LDA run on PbCdSe₂ [P6̄m2, no. 187] (remark: doubtful) finished: density of states within about 0.2 eV of the Fermi level = 0.192 states/eV per atom
GGA-PBE run on hcp ruthenium, P = 5 GPa finished: density of states within about 0.2 eV of the Fermi level = 0.824 states/eV per atom, mean Fermi velocity = 6.400 10⁵ m/s